Calculated properties

GeSe glass, reaction Ge-Ge + NH3 → Ge-NH2 + H-Ge of one molecule with one Ge-Ge bond, at one 2.5 Å bond picked for a low transition state, with the attacked Ge bonded to 4 Ge, and the leaving Ge to 3 Se and 1 Ge at angles of 92°, 93° and 148° to the bond by transition-state theory on r2SCAN+rVV10 (remark: not checked against measurements; a learned potential made the glass; may be several orders of magnitude too high; a higher saddle may lie on the way; no tunnelling or back reaction) -> log₁₀ of the elementary-step rate constant in s⁻¹ once the molecule has reached the bond, at 25 °C 0.7, common logarithm of the rate per bond in s⁻¹ at sorption equilibrium with 1 bar of gas at 25 °C -17.0
outward diffusion of B at the Mo(111) surface, 1.9 B atoms/nm², from its most stable site 2.15 to 4.3 Å deep to that up to 2.15 Å deep by r2SCAN+rVV10 + harmonic transition-state theory on rescaled rev-vdW-DF2 geometries and vibrations (remark: not checked against measurements) -> rate constant at 200 °C expressed as log₁₀(k/s⁻¹) -4.0, rate constant at 300 °C expressed as log₁₀(k/s⁻¹) -1.0, rate constant at 400 °C expressed as log₁₀(k/s⁻¹) 1.1
penetration of atomic hydrogen into the silicon-terminated (110) surface of Mo$_3$Si, inward hop of the weakest-bound adsorbed H (10.3 nm⁻², 7/cell) from its most stable surface site to the most stable site ≤2.15 Å under the surface, other adatoms remaining on top, no tunneling by BEEF-vdW + harmonic transition-state theory on rescaled rev-vdW-DF2 geometries and vibrations (remark: not checked against measurements; a lower route may have been missed) -> rate constant at 200 °C expressed as log₁₀(k/s⁻¹) 1.7, rate constant at 300 °C expressed as log₁₀(k/s⁻¹) 3.7, rate constant at 400 °C expressed as log₁₀(k/s⁻¹) 5.1
outward diffusion of H at the N-terminated ε-TaN(10-11) surface, H overlayer of 9.5 nm⁻² (8/cell), least-bound adatom moving from its lowest-energy site at 2.15–4.3 Å depth to its lowest-energy site at ≤ 2.15 Å, the rest remaining on the surface, no tunnelling correction by r2SCAN+rVV10 + harmonic transition-state theory on rescaled rev-vdW-DF2 geometries and vibrations (remark: not checked against measurements) -> rate constant at 200 °C expressed as log₁₀(k/s⁻¹) -10.4, rate constant at 300 °C expressed as log₁₀(k/s⁻¹) -6.3, rate constant at 400 °C expressed as log₁₀(k/s⁻¹) -3.3
outward hopping of B atoms at the Ti$_5$Si$_3$(0001) surface with Si/Ti termination, 2.1 B/nm², subsurface (≤ 2.15 Å deep) → surface, most stable site of each by BEEF-vdW + harmonic transition-state theory on rescaled rev-vdW-DF2 geometries and vibrations (remark: not checked against measurements) -> rate constant at 200 °C expressed as log₁₀(k/s⁻¹) -12.7, rate constant at 300 °C expressed as log₁₀(k/s⁻¹) -8.2, rate constant at 400 °C expressed as log₁₀(k/s⁻¹) -5.0
inward B diffusion at stepped Rh(211), 1.4 × 10¹⁴ B atoms/cm², from the preferred adsorption site to the preferred site up to 2.15 Å below the surface by rev-vdW-DF2 + harmonic transition-state theory (remark: not checked against measurements) -> rate constant at 200 °C expressed as log₁₀(k/s⁻¹) 1.5, rate constant at 300 °C expressed as log₁₀(k/s⁻¹) 3.5, rate constant at 400 °C expressed as log₁₀(k/s⁻¹) 4.9
amorphous HfAl2O5, reaction Hf-O + H2 → Hf-H + H-O of one molecule with one Hf-O bond, at one 2 Å bond picked as typical, with the attacked Hf bonded to 7 O, and the leaving O to 1 Al and 2 Hf at angles of 103° and 121° to the bond by transition-state theory on r2SCAN+rVV10 (remark: not checked against measurements; a learned potential made the glass; the search is unsure in glasses with a metal; includes the molecule's move from another atom, where it may react more easily; the attacked bond doesn't fully break; no tunnelling or back reaction) -> log₁₀ of the elementary-step rate constant in s⁻¹ once the molecule has reached the bond, at 400 °C 2.2, log₁₀ of the elementary-step rate constant in s⁻¹ once the molecule has reached the bond, at 900 °C 6.6
outward hopping of N atoms at the RuAl(110) surface with Al/Ru termination, 5.3 at./nm² of adsorbed N (4 per simulation cell), weakest-bound atom migrating from the deeper (2.15–4.3 Å) to the shallower (≤ 2.15 Å) subsurface region, most stable site in each, others as surface spectators by rev-vdW-DF2 + harmonic transition-state theory (remark: not checked against measurements) -> rate constant at 200 °C expressed as log₁₀(k/s⁻¹) -7.1, rate constant at 300 °C expressed as log₁₀(k/s⁻¹) -3.5, rate constant at 400 °C expressed as log₁₀(k/s⁻¹) -1.0
inward F diffusion at stepped Ir(211), weakest-bound of 7 F adatoms per supercell (9.6 atoms/nm²), from its preferred subsurface site in the top 2.15 Å to its preferred site 2.15 to 4.3 Å below the surface, others still adsorbed by RPBE + harmonic transition-state theory on rescaled rev-vdW-DF2 geometries and vibrations (remark: not checked against measurements; metastable, as a structure with a displaced host atom lies over 1 eV lower; a lower minimum on the outer side makes the barrier from there higher; the saddle leads to a state with a displaced host atom) -> rate constant at 200 °C expressed as log₁₀(k/s⁻¹) 5.7, rate constant at 300 °C expressed as log₁₀(k/s⁻¹) 7.0, rate constant at 400 °C expressed as log₁₀(k/s⁻¹) 8.0
outward migration of N at the FM Ni(111) surface, 4.2 at./nm² of adsorbed N (2 per simulation cell), weakest-bound atom migrating from the deeper (2.15–4.3 Å) to the shallower (≤ 2.15 Å) subsurface region, most stable site in each, others as surface spectators by RPBE + harmonic transition-state theory on rescaled rev-vdW-DF2 geometries and vibrations (remark: not checked against measurements) -> rate constant at 200 °C expressed as log₁₀(k/s⁻¹) -3.6, rate constant at 300 °C expressed as log₁₀(k/s⁻¹) -0.7, rate constant at 400 °C expressed as log₁₀(k/s⁻¹) 1.3
inward H diffusion at Pd(111), most weakly bound H of a 15.1 atoms/nm² adlayer (9 per cell), others left on the surface, from its most stable site ≤2.15 Å deep to the most stable one 2.15–4.3 Å deep, no tunneling by rev-vdW-DF2 + harmonic transition-state theory (remark: not checked against measurements) -> rate constant at 200 °C expressed as log₁₀(k/s⁻¹) 9.7, rate constant at 300 °C expressed as log₁₀(k/s⁻¹) 10.1, rate constant at 400 °C expressed as log₁₀(k/s⁻¹) 10.5
oxygen ingress at the Si/Ti-terminated (210) face of TiSi, axes b < c < a, 1.0 O atoms/nm², from its most stable site on the surface to that up to 2.15 Å deep by rev-vdW-DF2 + harmonic transition-state theory (remark: not checked against measurements) -> rate constant at 200 °C expressed as log₁₀(k/s⁻¹) -8.4, rate constant at 300 °C expressed as log₁₀(k/s⁻¹) -4.7, rate constant at 400 °C expressed as log₁₀(k/s⁻¹) -2.1